DFT results

GaIn5N3Sb3 (Pmm2) / DFT-r2SCAN / mass per unit volume 6.308 g/cm^3 / average nearest-neighbor distance ⟨dNN⟩ 2.356 Å / lattice parameter along the a axis 3.546 Å / cell parameter along the b axis 4.206 Å / c-axis length 18.55 Å / mean N-site bond distance (CN = 4) 2.208 Å
Mg7Pt3 (Im-3m) / DFT-r2SCAN / mass per unit volume 6.394 g/cm^3 / average nearest-neighbor distance ⟨dNN⟩ 2.690 Å / lattice parameter along the a axis 9.223 Å / average first-shell bond length around the Mg site 2.784 Å
HgCdO2 (I-42d) / DFT-r2SCAN / mass per unit volume 8.311 g/cm^3 / average nearest-neighbor distance ⟨dNN⟩ 2.219 Å / lattice parameter along the a axis 5.163 Å / c-axis length 10.34 Å / mean Hg-site bond distance (CN = 4) 2.275 Å
NdMgPO (R-3m) / DFT-PBEsol / mass per unit volume 4.898 g/cm^3 / average nearest-neighbor distance ⟨dNN⟩ 2.383 Å / lattice parameter along the a axis 4.047 Å / c-axis length 30.90 Å / mean Mg-site bond distance (CN = 4) 2.527 Å
SnSiC2 (Pmm2) / DFT-r2SCAN / mass per unit volume 4.502 g/cm^3 / average nearest-neighbor distance ⟨dNN⟩ 1.840 Å / lattice parameter along the a axis 2.621 Å / cell parameter along the b axis 3.115 Å / c-axis length 7.717 Å / mean Sn-site bond distance (CN = 2) 2.339 Å
Ag3Ru4W (I4/mmm) / DFT-r2SCAN / mass per unit volume 12.53 g/cm^3 / average nearest-neighbor distance ⟨dNN⟩ 2.709 Å / lattice parameter along the a axis 3.936 Å / c-axis length 15.60 Å / mean Ru-site bond distance (CN = 12) 2.776 Å
Ni2ScSb (Fm-3m) / DFT-PBEsol / mass per unit volume 8.030 g/cm^3 / average nearest-neighbor distance ⟨dNN⟩ 2.672 Å / lattice parameter along the a axis 6.171 Å / mean Sc-site bond distance (CN = 8) 2.672 Å
AlFe7N2 (P4/mmm) / DFT-PBEsol / mass per unit volume 7.362 g/cm^3 / average nearest-neighbor distance ⟨dNN⟩ 1.995 Å / lattice parameter along the a axis 3.687 Å / c-axis length 7.399 Å / mean Al-site bond distance (CN = 12) 2.592 Å
nitrosyl fluoride (P2_12_12_1) / rVV10 / mass per unit volume 2.007 g/cm^3 / average nearest-neighbor distance ⟨dNN⟩ 1.357 Å; vs measured: NOF (solid): density 1.719 g/cm³ (solid, below melting point)
TiPt3 (Pmmn) / DFT-r2SCAN / mass per unit volume 17.35 g/cm^3 / average nearest-neighbor distance ⟨dNN⟩ 2.739 Å / lattice parameter along the a axis 4.448 Å / cell parameter along the b axis 5.574 Å / c-axis length 4.889 Å / mean Pt-site bond distance (CN = 12) 2.778 Å
TaW3S2Se4Te2 (P3m1), P3m1 configuration, 4% heteroatomic pairs / r2SCAN+D3(BJ) / mass per unit volume 8.877 g/cm^3 / average nearest-neighbor distance ⟨dNN⟩ 2.552 Å / lattice parameter along the a axis 3.357 Å / c-axis length 52.43 Å
Ni2FeTa (P4/mmm) / DFT-r2SCAN / mass per unit volume 12.14 g/cm^3 / average nearest-neighbor distance ⟨dNN⟩ 2.531 Å / lattice parameter along the a axis 3.579 Å / c-axis length 3.781 Å / mean Fe-site bond distance (CN = 12) 2.579 Å